NiGaSn (space group Cmce), (2 2 1) slab, without spin polarization; r2SCAN meta-GGA; work function Φ: 4.4 eV
CuAl3 (space group P4/mmm), (1 0 2) slab; r2SCAN meta-GGA; work function Φ: 4.2 eV
Sc2ZrN3 (space group I4/mmm), (110) surface; r2SCAN meta-GGA; work function Φ: 2.1 eV
TaRuSi (space group Pnma), (2 1 0) slab; r2SCAN meta-GGA; work function Φ: 4.7 eV
RhPt3Sb4 (space group P-3m1), (11-20) slab; r2SCAN meta-GGA; work function Φ: 4.8 eV
WMo2C2O2 (space group R-3m), (11-20) surface; GGA-PBEsol; work function Φ: 4.8 eV
La5Ge3 (space group P63/mcm), (0001) surface; r2SCAN meta-GGA; work function Φ: 2.2 eV
Ni2TaAl (space group Fm-3m), (331) surface, no spin; r2SCAN meta-GGA; work function Φ: 4.6 eV
Pd6In2B (space group Fm-3m), (3 3 1) slab; r2SCAN meta-GGA; work function Φ: 4.5 eV
ZrVC2 (space group P63/mmc), (10-10) slab; r2SCAN meta-GGA; work function Φ: 3.3 eV
Ti4Pt13Au3 (space group P-3m1), (0001) surface; r2SCAN meta-GGA; work function Φ: 5.1 eV
Y2GaSn (space group P21/m), (0 1 2) slab; GGA-PBEsol; work function Φ: 3.8 eV